Calculations on BaHg(SeO4)2 (space group R-3, no. 148) with r2SCAN yield a nearest neighbours (Se–O) of 1.65 Å, a nearest neighbours (Hg–O) of 2.38 Å and a nearest neighbours (Ba–O) of 2.97 Å.
With r2SCAN+U, we obtain for Cs3UCl6 (space group P21/c) a nearest neighbours (U–Cl) of 2.77 Å and a nearest neighbours (Cs–Cl) of 3.39 Å.
Calculations on Ba6MgAl2 (space group Immm) with r2SCAN yield a nearest neighbours (Al–Al) of 2.63 Å, a nearest neighbours (Ba–Al) of 3.57 Å and a nearest neighbours (Ba–Mg) of 3.82 Å.
With r2SCAN, we obtain for La6MgZn2 (space group Immm, no. 71) a nearest neighbours (Zn–Zn) of 2.54 Å, a nearest neighbours (La–Zn) of 3.08 Å and a nearest neighbours (La–Mg) of 3.41 Å.
With r2SCAN+rVV10, we obtain for C8H4F3NO3 (space group Pnma, no. 62) a nearest neighbours (C–H) of 1.08 Å, a nearest neighbours (C–O) of 1.21 Å, a nearest neighbours (O–N) of 1.22 Å, a nearest neighbours (C–F) of 1.32 Å and a nearest neighbours (C–C) of 1.38 Å.
Calculations on La3In2Sn (space group P-3m1, no. 164) with r2SCAN yield a nearest neighbours (La–In) of 3.36 Å and a nearest neighbours (La–Sn) of 3.36 Å.
With r2SCAN, we obtain for Ca4FeNi2C5 (space group C2/m, no. 12) a nearest neighbours (C–C) of 1.29 Å, a nearest neighbours (Ni–C) of 1.79 Å, a nearest neighbours (Fe–C) of 1.92 Å and a nearest neighbours (Ca–C) of 2.54 Å.
Calculations on Ca2NiPt3Ga4 (space group P-4m2) with r2SCAN yield a nearest neighbours (Ni–Ga) of 2.46 Å, a nearest neighbours (Pt–Ga) of 2.46 Å and a nearest neighbours (Ca–Pt) of 3.19 Å.
Calculations on Ca2NAt (space group P63/mmc, no. 194) with r2SCAN yield a nearest neighbours (Ca–N) of 2.52 Å and a nearest neighbours (Ca–At) of 3.37 Å.
With r2SCAN, we obtain for SrZnAsH (space group P4/nmm, no. 129) a nearest neighbours (Sr–H) of 2.47 Å and a nearest neighbours (Zn–As) of 2.56 Å.
Calculations on SrCu2GaSi (space group Imm2, no. 44) with r2SCAN yield a nearest neighbours (Cu–Si) of 2.41 Å, a nearest neighbours (Cu–Ga) of 2.48 Å and a nearest neighbours (Sr–Cu) of 3.18 Å.
Calculations on LaPdAg (space group Pmma, no. 51) with r2SCAN yield a nearest neighbours (Ag–Ag) of 2.68 Å, a nearest neighbours (Pd–Ag) of 2.70 Å and a nearest neighbours (La–Pd) of 3.14 Å.
Calculations on Cs5AuBr4 (space group I4/mmm) with r2SCAN+rVV10 yield a nearest neighbours (Cs–Au) of 3.59 Å and a nearest neighbours (Cs–Br) of 3.59 Å.
With r2SCAN, we obtain for CuAu-ordered GaAlAs2 a nearest neighbours (Al–As) of 2.45 Å and a nearest neighbours (Ga–As) of 2.46 Å.
With r2SCAN+rVV10, we obtain for Y6ScSe8 (space group Fm-3m) a nearest neighbours (Sc–Se) of 2.79 Å and a nearest neighbours (Y–Se) of 2.85 Å.
Calculations on NaVOF4·H2O (space group Pna21, no. 33) with r2SCAN yield a nearest neighbours (O–H) of 0.97 Å, a nearest neighbours (V–O) of 1.57 Å, a nearest neighbours (V–F) of 1.80 Å and a nearest neighbours (Na–F) of 2.26 Å.
Calculations on Rb4SnGeSe6 (space group P1) with r2SCAN+rVV10 yield a nearest neighbours (Ge–Se) of 2.30 Å, a nearest neighbours (Sn–Se) of 2.47 Å and a nearest neighbours (Rb–Se) of 3.35 Å.
Calculations on Na4Sc3AsS8 (space group R-3m, no. 166) with r2SCAN yield a nearest neighbours (As–S) of 2.59 Å, a nearest neighbours (Sc–S) of 2.60 Å and a nearest neighbours (Na–S) of 2.85 Å.
Calculations on Ti6Ir7Al16 (space group Fm-3m, no. 225) with r2SCAN yield a nearest neighbours (Ir–Al) of 2.47 Å and a nearest neighbours (Ti–Al) of 2.71 Å.
Calculations on Sn5SbSe7 (space group Cmcm, no. 63) with r2SCAN+rVV10 yield a nearest neighbours (Sn–Se) of 2.79 Å and a nearest neighbours (Sb–Se) of 2.83 Å.
With r2SCAN, we obtain for BaAu3 (space group R-3m) a nearest neighbours (Au–Au) of 2.81 Å and a nearest neighbours (Ba–Au) of 3.33 Å.
With r2SCAN, we obtain for Pa2O2Se (space group P-3m1) a nearest neighbours (Pa–O) of 2.32 Å and a nearest neighbours (Pa–Se) of 2.98 Å.
With r2SCAN+rVV10, we obtain for K3USe4 (space group P2/c, no. 13) a nearest neighbours (U–Se) of 2.69 Å and a nearest neighbours (K–Se) of 3.16 Å.
Calculations on FrGdS4 (space group P4/nbm) with r2SCAN+rVV10 yield a nearest neighbours (S–S) of 2.10 Å, a nearest neighbours (Gd–S) of 2.87 Å and a nearest neighbours (Fr–S) of 3.63 Å.